Simulation summary

| Crystal | Space group | System | Method | Remark | Result |
|---|---|---|---|---|---|
| reaction Al(N(CH3)3)* → Al* + N(CH3)3* on Rh(111) precovered with 9.9 AlCl per nm² | - | supercell area of 1.01 nm² | optB88-vdW//rev-vdW-DF2 | the same calculation in rev-vdW-DF2 missed its lab check on clean surfaces' barriers; the saddle has no imaginary mode on a rigid slab; the surface itself rearranges; the layer rearranges into a higher form than its reference, and a lower one may exist; it binds differently on the clean surface | transition-state energy relative to that on the clean surface, both referenced to the gas phase 1.58 eV |
| cubic trinickel silicide | #221 | interstitial fluorine, lowest-energy site, F coordinated by 1 Si and 3 Ni | r2SCAN | rough, from a coarse k-mesh | relaxation volume ΔV_rel 14.0 Å^3 |
| monoclinic Al3N4Y | #8 | tin atom occupying an aluminum lattice site, chemically ordered alloy, 2a site, 4 N neighbors, mean bond length 1.96 Å | DD-RSH-CAM | a further charge may be stable; this method missed its lab check | most positive thermodynamically stable charge state 1 e |
| a-SiO2 with 4.1 OH/nm² | - | etch step (*O)2SiF2 + HCl(g) → (*O)SiClF2 + *OH (HCl breaking the Si-O back bond; once the site has reacted with 1 HF), reactant-state bonds at one Si centre: r(Si–F) = 1.57/1.58 Å, r(Si–O) = 1.59/1.61 Å, cell area = 1.45 nm² | transition-state theory on HSE06-D3(BJ)//r²SCAN+rVV10 | r2SCAN+rVV10 missed its lab check on barriers; one patch of a glass that a learned potential made; one site of one small amorphous model; the surface is metastable, as it has a lower form | log10 r (r in s⁻¹ per free site) from the gas phase at 1 Torr, 25 °C -14.6; log10 r (r in s⁻¹ per free site) from the gas phase at 1 Torr, 250 °C -7.4; log10 r (r in s⁻¹ per free site) from the gas phase at 1 Torr, 600 °C -3.4; log10 of the surface reaction rate constant in s⁻¹ at 25 °C, from the adsorbed state -12.1; log10 of the surface reaction rate constant in s⁻¹ at 250 °C, from the adsorbed state -1.9; log10 of the surface reaction rate constant in s⁻¹ at 600 °C, from the adsorbed state 3.5 |
| a-HfO2 (6.7 OH/nm²) | - | tetrakis(tert-butoxo)hafnium adsorbed on a full inhibitor layer of acetylacetone (enol) (bound by Hacac + OH* → C5H7O2* + H2O; 3.3 per nm²), surface cell area 1.19 nm² | HSE06-D3(BJ)//r²SCAN+rVV10 | not checked against measurements; crowded by its periodic images; one patch of a glass that a learned potential made | energy of molecular adsorption, with negative values meaning bound -1.08 eV |
| neutral complex [TiO(C3H2O4)(H2O)3] in water | - | distorted octahedral, singlet, ligand bound by 2 carboxyl O; ligand, in any protonation state: malonate | B3LYP-D4/C-PCM with no outer waters | - | O–H bond length of the H with the most positive partial charge 0.972 Å; E_ZPE 343.8 kJ mol⁻¹; titanium coordination number (CN) 6 |
| Mo | Im-3m | Sn on Mo's site at the 1/2⟨111⟩ screw dislocation, Burgers vector 1/2⟨111⟩, line along ⟨111⟩, one defect per 8.1 Å of line | PBEsol | - | nearest-neighbor distance of Sn at the dislocation core 2.71 Å; q_Löwdin(Sn) at the dislocation core -0.37 e; lowest-energy site to core center distance 1.6 Å; excess Voronoi volume of its most stable site in the clean dislocation core 3.3 % |
| amorphous Ta2O5 with 4.7 OH per nm² | - | full inhibitor layer of acetic acid (bound by AcOH + OH* → C2H3O2* + H2O), 1.27 nm² cell, 3.9 molecules per nm² | optB88-vdW//r²SCAN+rVV10 | r2SCAN+rVV10 missed its lab check on layers' densities and losses; one patch of a glass that a learned potential made; the slab has a lower form | mean ΔE_r per molecule -0.32 eV; re-adsorption reaction energy of the least strongly bound molecule -0.15 eV |